r2SCAN meta-GGA run on MgVSiO4 [P4122], (001) surface (remark: may be polar) finished: surface energy per unit area = 1.67 J/m²
r2SCAN meta-GGA run on Hf3Zn2 [No. 139], (103) surface finished: surface energy per unit area = 2.06 J/m²
r²SCAN+rVV10 run on MgHgZn2Te4 [I-4], (110) surface finished: surface energy per unit area = 0.39 J/m²
r2SCAN meta-GGA run on LiSi2N3 [No. 169], (11-20) surface finished: surface energy per unit area = 2.36 J/m²
r2SCAN meta-GGA run on Co5Ni [P-3m1], (0001) surface finished: surface energy per unit area = 2.70 J/m²
DFT (PBEsol) run on La2BeGeSiB [No. 186], (11-28) surface finished: surface energy per unit area = 1.37 J/m²
r2SCAN meta-GGA run on La2MoO6 [No. 68], (131) surface finished: surface energy per unit area = 0.60 J/m²
r²SCAN+rVV10 run on K2Hg3Sn2 [No. 166], (02-21) surface finished: surface energy per unit area = 0.31 J/m²
r2SCAN meta-GGA run on CeAgSe2 [No. 109], (001) surface (remark: perhaps lowered by a distortion) finished: surface energy per unit area = 0.39 J/m²
r2SCAN meta-GGA run on Mn2C [Pbcn], (111) surface finished: surface energy per unit area = 1.90 J/m²
r2SCAN meta-GGA run on ZrNb3Fe8 [P-4m2], (210) surface finished: surface energy per unit area = 2.69 J/m²
r²SCAN+U run on NaFe4In2SbO12 [No. 14], (010) surface finished: surface energy per unit area = 1.16 J/m²
r2SCAN meta-GGA run on Al2O3 [C2/m], (100) surface finished: surface energy per unit area = 1.08 J/m²; vs experiment: Al2O3 (phase not stated): mean surface energy 0.905 J/m² (polycrystal)
r2SCAN meta-GGA run on Sc3Ru4Zn5 [No. 164], (11-20) surface finished: surface energy per unit area = 1.51 J/m²
r2SCAN meta-GGA run on Nb3VN4 [No. 194], (11-28) surface finished: surface energy per unit area = 2.89 J/m²
r²SCAN+rVV10 run on ordered InTe0.5Se0.5 [No. 187], (0001) surface finished: surface energy per unit area = 0.13 J/m²